According to RPBE//rev-vdW-DF2, the loss of SiH$_2$ from cyclo[CH(SiH$_2$)CHCHCHCH](a) to give Cp(a) + SiH$_2$(a) on tetragonal-phase MoSi$_2$ (Si-terminated (112) surface) (remark: not checked against measurements; the surface itself rearranges) has a reaction energy (each species adsorbed separately) of 0.06 eV.
According to r²SCAN+rVV10//rev-vdW-DF2, AlClI* ⟶ AlCl* + I* at the Al-terminated (110) facet of γ-phase TiAl (remark: this method puts whole depositions too far uphill; the slab's lower magnetic state isn't used) has a reaction energy (each species adsorbed separately) of 0.18 eV.
At the rev-vdW-DF2//r²SCAN+rVV10 level, the reaction aniline → NHPh* + H* (by N-H scission, with the H going to the surface's O) on (0001)-oriented Ru with a (2×2) superstructure of hcp-bound O (one O per four surface Ru atoms) (1.01 nm² supercell) (remark: not checked against measurements) shows a reaction energy (from the separated reactants to the adsorbed products) of -0.84 eV.
At the rev-vdW-DF2 level, the reaction SiH* → H* + Si* on Mo(110) precovered with 6.2 Br per nm² (1.12 nm² cell) (remark: not checked against measurements) shows a reaction energy (each species adsorbed separately) of -0.11 eV.
According to optB88-vdW//rev-vdW-DF2, the dissociation of adsorbed SiO into adsorbed O and Si on Al-terminated Al$_3$Ti(110) (remark: not checked against measurements) has a reaction energy (each species adsorbed separately) of -0.83 eV.
At the optB88-vdW//r²SCAN+rVV10 level, the reaction O-H* + AlMe3 → O-AlMe2* + CH4 (AlMe3 = trimethylaluminium) on Cu native-oxide surrogate, Cu$_2$O(100) with 5.6 bridging OH per square nanometer (1.43 nm² supercell) (remark: not checked against measurements) shows a reaction energy (from the separated reactants to the adsorbed products) of -2.33 eV, a reaction energy (from the separated reactants to the separated products) of -2.03 eV, a reaction energy (from the separated reactants to the separated products, with the surface annealed) of -2.28 eV and a desorption energy of the gaseous product of 0.29 eV.
According to r²SCAN+rVV10, the etch step *AuCl + *Cl → AuCl2(g) (the Au is an adatom, and takes Cl from the terrace) on Au(111) with 5.2 Cl per nm² on its terrace (1.16 nm² cell) (remark: not checked against measurements) has a reaction energy (to the adsorbed products, before desorption) of -0.82 eV.
At the r²SCAN on r²SCAN+rVV10 geometries level, the reaction Si-Si + H2O → Si-OH + H-Si of one molecule with one Si-Si bond in a-Si:H with 10 at.% H (H$_{12}$Si$_{108}$ model) (one typical site, d(Si–Si) = 2.37 Å, attacked Si bound to 4 Si, leaving Si to 4 Si, ∠(attacked–leaving–neighbor) = 90°, 96°, 116°) (remark: the same calculation in r2SCAN+rVV10 missed its lab check on reaction energies; a learned potential made the glass; some cells of the glass have a lower form) shows a reaction energy (from the free gas and the empty glass, negative if favourable) of 0.32 eV.